| Crystal | Space group | System | Functional | Remark | Result |
|---|---|---|---|---|---|
| α-quartz silica | - | Mg substitutional on Si neighboring a F interstitial (Mg_{Si}–Fᵢ) | HSE06 hybrid DFT | Mg_Si–F_i(0) can rearrange into a lower defect; Mg_Si–F_i can rearrange into a lower defect; the host may rearrange around Mg_Si(0); F_i can rearrange into a lower defect | binding energy (positive if they attract) (between neutral defects) 1.47 eV |
| cubic scandium oxide | - | Al substitutional on Sc neighboring a N substitutional on O (AlSc–NO) | PBE0 | Al_Sc–N_O(+5) can rearrange into a lower defect; the host may rearrange around Al_Sc–N_O(+5) | binding energy (positive if they attract) (Al_Sc(+1) + N_O(+4) → Al_Sc–N_O(+5)) 0.63 eV |
| monoclinic hafnium oxide | - | Ca substitutional on Hf neighboring a Sr substitutional on Hf (CaHf–SrHf) | HSE06 hybrid DFT | - | binding energy (positive if they attract) (Fermi level at mid-gap) -0.78 eV; binding energy (positive if they attract) (Fermi level at the conduction band's bottom) -0.78 eV |
| cubic boron nitride | - | O substitutional on N neighboring a N vacancy (ON–VN) | r2SCAN meta-GGA | O_N–v_N can rearrange into a lower defect; v_N can rearrange into a lower defect | binding energy (positive if they attract) (O_N(+1) + v_N(+1) → O_N–v_N(+2)) -0.72 eV; binding energy (positive if they attract) (O_N(+1) + v_N(-1) → O_N–v_N(0)) 2.49 eV |
| monoclinic ZrO2 | P21/c | C on O's site next to F on O's site | PBE0 | C_O–F_O(+7) may not be converged; C_O(+6) may not be converged | binding energy (positive if they attract) (C_O(+6) + F_O(+1) → C_O–F_O(+7)) -0.62 eV |
| GaAs (gallium arsenide) | - | S substitutional on As neighboring a Se substitutional on As (SAs–SeAs) | HSE06 hybrid DFT | the host may rearrange around S_As–Se_As(0) | binding energy (positive if they attract) (S_As(+1) + Se_As(+1) + 2 e⁻ → S_As–Se_As(0)) 0.06 eV |
| α-SnO | P4/nmm | K on Sn's site next to Na on Sn's site | r2SCAN meta-GGA | - | binding energy (positive if they attract) (K_Sn(-1) + Na_Sn(-1) → K_Sn–Na_Sn(-2)) -0.18 eV |
| InGaZnO₄ (IGZO) | P2/m | F substitutional on O neighboring a Mg substitutional on Zn (FO–MgZn), an ordered alloy | PBE0 | - | binding energy (positive if they attract) (F_O(+1) + Mg_Zn(0) → F_O–Mg_Zn(+1)) 0.08 eV |
| GaN (gallium nitride) | - | Al substitutional on Ga neighboring a B substitutional on Ga (AlGa–BGa) | HSE06 hybrid DFT | - | binding energy (positive if they attract) (Fermi level at the valence band's top) 0.02 eV; binding energy (positive if they attract) (Fermi level at mid-gap) -0.05 eV; binding energy (positive if they attract) (Fermi level at the conduction band's bottom) -0.05 eV; binding energy (positive if they attract) (between neutral defects) -0.05 eV |
| hexagonal germanium dioxide | - | Hf substitutional on Ge neighboring an O vacancy (HfGe–VO) | PBE0 | - | binding energy (positive if they attract) (Hf_Ge(0) + v_O(+2) → Hf_Ge–v_O(+2)) 1.05 eV; binding energy (positive if they attract) (Hf_Ge(0) + v_O(0) → Hf_Ge–v_O(0)) -0.53 eV |
| Si (silicon) | - | substitutional Bi atom neighboring a Ni interstitial (Bi_{Si}–Niᵢ) | HSE06 hybrid DFT | - | binding energy (positive if they attract) (Bi_Si(+1) + Ni_i(0) → Bi_Si–Ni_i(+1)) -0.20 eV; binding energy (positive if they attract) (Bi_Si(0) + Ni_i(0) → Bi_Si–Ni_i(0)) -0.14 eV |
| ZnSe (zinc selenide) | - | Cl substitutional on Se neighboring a N substitutional on Se (ClSe–NSe) | r2SCAN meta-GGA | - | binding energy (positive if they attract) (Cl_Se(+1) + N_Se(-1) → Cl_Se–N_Se(0)) 0.48 eV |
| cubic indium oxide | - | Ga substitutional on In neighboring a F interstitial (Ga_{In}–Fᵢ) | PBE0 | Ga_In–F_i can rearrange into a lower defect; F_i can rearrange into a lower defect | binding energy (positive if they attract) (Ga_In(0) + F_i(0) → Ga_In–F_i(0)) 0.37 eV; binding energy (positive if they attract) (Ga_In(0) + F_i(-1) → Ga_In–F_i(-1)) 0.16 eV |
| monoclinic gallium oxide | - | Cl substitutional on O neighboring a S substitutional on O (ClO–SO) | HSE06 hybrid DFT | - | binding energy (positive if they attract) (Fermi level at mid-gap) 0.01 eV; binding energy (positive if they attract) (Fermi level at the conduction band's bottom) 0.01 eV; binding energy (positive if they attract) (between neutral defects) 0.01 eV |
| rhombohedral lanthanum aluminate | - | Al vacancy neighboring a H interstitial (V_{Al}–Hᵢ) | PBE0 | - | binding energy (positive if they attract) (v_Al(-3) + H_i(+1) → v_Al–H_i(-2)) 2.23 eV |
| corundum (alumina) | - | C substitutional on Al neighboring a Cl substitutional on O (CAl–ClO) | HSE06 hybrid DFT | C_Al–Cl_O can rearrange into a lower defect | binding energy (positive if they attract) (Fermi level at mid-gap) 0.83 eV; binding energy (positive if they attract) (between neutral defects) 4.89 eV |
| C-type yttrium oxide | - | Hf substitutional on Y neighboring an O vacancy (HfY–VO) | PBE0 | - | binding energy (positive if they attract) (Hf_Y(+1) + v_O(+2) → Hf_Y–v_O(+3)) -0.45 eV; binding energy (positive if they attract) (Hf_Y(+1) + v_O(+1) → Hf_Y–v_O(+2)) -0.29 eV; binding energy (positive if they attract) (Hf_Y(+1) + v_O(0) → Hf_Y–v_O(+1)) 0.10 eV; binding energy (positive if they attract) (Hf_Y(0) + v_O(0) → Hf_Y–v_O(0)) 0.23 eV; binding energy (positive if they attract) (Hf_Y(0) + v_O(-1) → Hf_Y–v_O(-1)) 0.28 eV; binding energy (positive if they attract) (Hf_Y(-1) + v_O(-1) → Hf_Y–v_O(-2)) 0.19 eV |
| CuAu-I ordered InGaAs2 | P-4m2 | Be on Ga's site next to S on As's site, an ordered alloy | HSE06 hybrid DFT | - | binding energy (positive if they attract) (Be_Ga(-1) + S_As(+1) → Be_Ga–S_As(0)) 0.39 eV |
| HfZrO4 | Pc | Al on Hf's site next to Ta on Hf's site, an ordered alloy | PBE0 | some electrons of Al_Hf–Ta_Hf(-4) may be the host's own; Al_Hf–Ta_Hf(-4) may not be converged; some electrons of Ta_Hf(-3) may be the host's own | binding energy (positive if they attract) (Al_Hf(-1) + Ta_Hf(-3) → Al_Hf–Ta_Hf(-4)) -0.22 eV |
| cubic BAs | F-43m | vacancy of As next to interstitial H | HSE06 hybrid DFT | v_As–H_i(-1) can rearrange into a lower defect; v_As–H_i can rearrange into a lower defect; v_As(-1) can rearrange into a lower defect | binding energy (positive if they attract) (Fermi level at the conduction band's bottom) 3.13 eV |
| hafnon (hafnium silicate) | - | Al substitutional on Si neighboring an Al substitutional on Si (AlSi–AlSi) | HSE06 hybrid DFT | the host may rearrange around Al_Si–Al_Si(+2) | binding energy (positive if they attract) (Al_Si(+1) + Al_Si(+1) → Al_Si–Al_Si(+2)) 0.91 eV |
| cassiterite (tin dioxide) | - | Al substitutional on Sn neighboring a Zn substitutional on Sn (AlSn–ZnSn) | PBE0 | the host may rearrange around Al_Sn–Zn_Sn(0) | binding energy (positive if they attract) (Al_Sn(0) + Zn_Sn(0) → Al_Sn–Zn_Sn(0)) 1.24 eV |
| alpha-calcium fluoride | - | O substitutional on F neighboring the F self-interstitial (O_{F}–Fᵢ) | PBE0 | - | binding energy (positive if they attract) (O_F(0) + F_i(-1) → O_F–F_i(-1)) 0.19 eV |
| 4H-silicon carbide | - | F substitutional on C neighboring a N substitutional on C (FC–NC) | r2SCAN meta-GGA | F_C–N_C(+4) may not be converged | binding energy (positive if they attract) (F_C(+3) + N_C(+1) → F_C–N_C(+4)) -1.18 eV |